First-principles data

Calculations on InCl3-adsorbed α-cristobalite SiO2 (101) surface, 4.9 single silanol groups/nm² (non-dissociative adsorption, θ = 0.61 nm⁻²) with r2SCAN+rVV10 yield a deformation energy of the substrate of 0.28 eV, a ΔE_def of the adsorbate of 0.16 eV, an interaction energy between the deformed adsorbate and the deformed surface of -1.77 eV, a non-local van der Waals contribution to the adsorption energy of -0.25 eV, a ΔZPE of adsorption of 0.02 eV and a highest harmonic wavenumber of the adsorbate of 378 cm^-1.